PBEsol gives the (1 1 1) surface plane of Si-I (slab thickness 12.6 Å, H-passivated) a VBM depth below vacuum of 4.73 eV. SCAN gives the (010) surface of In2AlPAs2 (Imm2) (12.5 Å film) a VBM depth below vacuum of 5.15 eV. HSE06@PBE gives the (1 0 0) surface plane of Ga2RbCsS4 (C2, #5) (17.7 Å thick film) a VBM depth below vacuum of 5.81 eV. r2SCAN gives the (001) surface of AgReO4 (I41/a) (8.5 Å film) a VBM depth below vacuum of 7.36 eV. PBE+D3(BJ) gives the (11-20) surface plane of BeCdSeTe (P3m1, #156) (10.4 Å thick film) a VBM depth below vacuum of 5.55 eV. HSE06@PBE gives a sheet of B4N3P (R-3m) (3 layers) (remark: doubtful) a VBM depth below vacuum of 6.52 eV. PBE gives the (001) surface of CsAlBr4 (Pnma) (10.3 Å film) a VBM depth below vacuum of 6.97 eV. PBE+D3 predicts that a sheet of In2SeS (P-3m1) (1 layer) (remark: doubtful) has a VBM depth below vacuum of 6.06 eV. r²SCAN+D3(BJ)-ATM predicts that the (1 0 0) surface plane of anhydrite (CaSO4) (10.5 Å thick film) has a VBM depth below vacuum of 7.76 eV. PBEsol gives the (11-20) surface plane of Zn4S3Se (P3m1, #156) (5.7 Å thick film) a VBM depth below vacuum of 6.06 eV. r2SCAN predicts that the (0 1 0) surface plane of orthorhombic BaH2 (4.1 Å thick film) has a VBM depth below vacuum of 4.45 eV. In the lab, In2O3 (Ia-3) shows an ionisation energy of 8.15 eV. PBEsol gives the (0001) surface plane of In2O3 (P3121, #152) (7.4 Å thick film) a VBM depth below vacuum of 6.82 eV.